Simulation summary

monoclinic Sc₆P₅S (C2/m) by r²SCAN => first-neighbor distance r(Sc–P) 2.62 Å, first-neighbor distance r(Sc–S) 2.68 Å
Fe2CoRuSb8 (P2/m) by r²SCAN => first-neighbor distance r(Fe–Sb) 2.55 Å, first-neighbor distance r(Co–Sb) 2.59 Å, first-neighbor distance r(Ru–Sb) 2.64 Å